Simulation summary

| crystal | symmetry | system | theory | remark | result |
|---|---|---|---|---|---|
| gas-phase reaction Hf(OiPr)4 + HF → HfF(OiPr)3 + iPrOH | - | - | PBE0-D3(BJ) | not checked against measurements | ΔH$_{rxn}$ at 298 K -45.8 kJ/mol; reaction entropy at 298 K and 1 bar 21 J/(mol K) |
| clean Si(001)-2×1 with +3.0% in-plane biaxial strain | - | reaction SiH4(g) → SiH3* + H* (dissociative adsorption) at the two atoms of one dimer (bare Si and bare Si), 2.51 nm² cell | rev-vdW-DF2//r²SCAN+rVV10 | not checked against measurements | ΔE$_{ads}$ before reaction (negative if bound) -0.35 eV; reaction energy from separated reactants to product -2.10 eV |
| MgO | - | Ni interstitial (Ni$_{i}$) | DD-RSH-CAM | a lower state may be missing; a further charge may be stable; the carriers may be the host's own; a charge may not be stable; this method missed its lab check | q$_{max}$ (stable charge states) 4 e |
| AlH(CH$_3$)$_2$I* → AlH(CH$_3$)I* + CH$_3$* on Al/Sc-terminated Al$_3$Sc(111) | - | - | r²SCAN+rVV10//rev-vdW-DF2 | the same calculation in rev-vdW-DF2 missed its lab check; only an estimate, as no saddle converged; further bonds break past the saddle | activation energy from the adsorbed reactant 0.94 eV |
| bare (111) face of copper | - | reaction Hf(NMe2)4 → C8H23HfN4* + H* (by C-H scission; Hf(NMe2)4 = tetrakis(dimethylamido)hafnium) at a full inhibitor layer of benzotriazole (bound by benzotriazole → C6H4N3* + ½ H2; 4.7 per nm²), 1.48 nm² cell, gas at 10 Pa | transition-state theory on optB88-vdW//r²SCAN+rVV10 | not checked against measurements; a surface atom is drawn up, over an unknown barrier; from a constrained structure, not a true saddle; with estimated vibrations | log10 of the rate constant from the adsorbed state in s⁻¹ at 250 °C -24.1 |
| 4H-SiC | - | vacancy–C defect pair (v$_{Si}$–C$_{Si}$), 4H polytype, charge -1, spin 3/2, on the hexagonal site of Si and the quasi-cubic site of Si, about Cs symmetry, nucleus: C with 1 C at 1.57 Å and 2 Si at 1.88 to 1.89 Å, with the most spin | PBEsol on HSE06 geometries | - | isotropic ¹³C hyperfine coupling constant 30.6 MHz; anisotropic ¹³C HFC A$_{aniso}$ (A∥ = A$_{iso}$ + 2A_aniso) 19.3 MHz; Voronoi atomic spin population ρ 0.646 electrons |
| bare TiN(100) | - | reaction benzaldehyde → C7H6O* (in which its C bonds to the surface's N), 1.16 nm² cell | r²SCAN+rVV10 | - | newly formed C-N bond length in the product 1.52 Å |
| HF-mediated splitting of the Sn–O bond in the Sn(OH)$_3$-OSi(OH)$_3$ cluster model of tin silicate in aqueous media | - | 3 further explicit waters, etchant at 1 mol/L, a path on which the metal first binds the new group | ωB97M-V/C-PCM//B3LYP-D4 | this method missed its lab check; the change with temperature is unreliable; the metal has fewer neighbors than in many solids, so may react far more easily than its film; the metal may hold too few waters; ωB97M-V's barriers on metals are below measured ones; forms with a further bridge, which can be much lower, were left out | base-10 logarithm of the per-bond Eyring rate in s⁻¹ at 80 °C and an etchant concentration of 1 mol L⁻¹ 5.1 |
| Hf$_{0.5}$Zr$_{0.5}$O$_2$ in the antipolar Pbca structure with a cation-site Ge doping level of 6.25% | - | clamped to the polar phase's (001) plane at +1% biaxial strain, in its own lowest orientation, one quasi-random Hf15Zr15Ge2O64 cell | r²SCAN+rVV10 | - | effective coordination number of Ge 5.3; mean bond length at Ge sites 1.922 Å; effective coordination number of Hf 6.8; mean bond length at Hf sites 2.142 Å; effective coordination number of Zr 6.7; mean bond length at Zr sites 2.154 Å |
| α-cristobalite SiO$_2$ (101) with silanol number α$_{OH}$ = 4.9 nm⁻² (single silanols) | - | C atom (in C4H12NOSi; bonded to 3 H and C; one of 2 alike) of the adsorbed product of the step O-SiH2(NEt2)* + N2O → O-SiH(NEt2)(OH)* + N2 (earlier: SiH2(NEt2)2 binds at O-H and loses NEt2 as HNEt2), coverage 0.61 per nm² | r²SCAN ΔSCF on r²SCAN+rVV10 geometries | its lab check passed, but had no case like this; the product may have lower forms | BE(C 1s) relative to E$_{vac}$ of the surface prior to adsorption (single-line experimental calibration) 290.24 eV |
| CH$_2$CH$_2$OH adsorbed on Ir(111) already carrying 11.6 F adatoms per square nanometre | - | 1.03 nm² cell | rev-vdW-DF2 | this method missed its lab check on clean surfaces | energy of formation from CH$_4$(g), H$_2$O(g) and H$_2$(g) -0.15 eV; weakening of adsorption relative to the clean surface (positive if weaker) -1.30 eV |
| amorphous In-Ga oxide (In:Ga = 3:1) | - | O atom (bonded to 3 In; 2.85 Å from the defect) at an O vacancy holding two H (charge +2; as one H on metal and a hydroxyl; the missing O was bonded to 1 In and 2 Ga; nearest metals Ga at 1.7 Å, Ga at 2.2 Å, In at 2.4 Å, In at 3.2 Å and Ga at 3.4 Å) | DFT (r2SCAN) | not checked against measurements; a learned potential made the glass; includes a lasting rearrangement of the glass; without the cell's charged background, about 0.2 eV higher per unit of positive charge; with the core hole its sign may differ | O 1s BE shift (initial state only) vs. mean O BE of the defect-free film -0.35 eV; O 1s binding energy shift without final-state effects, relative to the same atom in the absence of the defect 0.34 eV |
| anatase TiO$_2$(001) hydroxylated to 4.7 terminal OH groups/nm² | - | surface Ti atom (bonded to 5 O; 1.7 Å below the surface's top heavy atom; one of 9 alike) | r²SCAN ΔSCF on r²SCAN+rVV10 geometries | the real surface's full reconstruction is left out; less sure for a transition metal in a compound | XPS chemical shift of Ti 2p3/2 from the substrate component -0.29 eV; ΔBE_initial(Ti 2p3/2) vs. substrate peak -0.60 eV; final-state (screening) contribution to the Ti 2p3/2 binding energy shift from the substrate line 0.31 eV |
| Si vacancy on the Si termination of I4/mmm-phase Pt$_2$Si(001) | - | ideal cut, lowest-energy termination | DFT (PBEsol) | not checked against measurements; this ideal face wouldn't be stable in equilibrium | E$_f$^eff at 300 °C (relative to stoichiometric bulk) -0.25 eV |
| InGaZnO$_4$ | No. 10 | vacancy–Mg defect pair (v$_{Zn}$–Mg$_{Zn}$), Ga and Zn ordered in rows, charge -1, spin 1/2, about C1 symmetry, nucleus: O with 2 Ga at 1.87 to 2.15 Å and 2 Zn at 2.00 to 2.03 Å, 2.53 Å from the atom with the most spin | hybrid DFT (HSE06) | this charge is never the stable one | ¹⁷O hyperfine coupling (A$_{xx}$ + A$_{yy}$ + A$_{zz}$)/3 -11.0 MHz; electron–nuclear dipolar coupling constant T for ¹⁷O (A∥ = A$_{iso}$ + 2T) -13.1 MHz; ¹⁷O quadrupole coupling constant -2.82 MHz; asymmetry parameter η 0.20; Voronoi atomic spin population ρ 0.072 electrons; s contribution to the site's PAW-sphere spin magnetisation 0.002 electrons |
| monoclinic ZrO$_2$(-111), hydroxylated (4.5 bridging OH per nm²) | - | reaction HfCpCl3 → Hf(C5H5)Cl2* + Cl* (HfCpCl3 = trichloro(cyclopentadienyl)hafnium), 1.33 nm² cell, gas at 10 Pa | transition-state theory on rev-vdW-DF2//r²SCAN+rVV10 | this method missed its lab check on sticking probabilities; includes a rearrangement of the surface; the product can fall back, so it assumes a further step that takes 1 s | log10 of the net turnover frequency in s⁻¹ at 150 °C, neglecting competing reactions 1.6; log10 of the net turnover frequency in s⁻¹ at 250 °C, neglecting competing reactions 1.2; log10 of the net turnover frequency in s⁻¹ at 350 °C, neglecting competing reactions 0.9; log10 of the net turnover frequency in s⁻¹ at 450 °C, neglecting competing reactions 0.7 |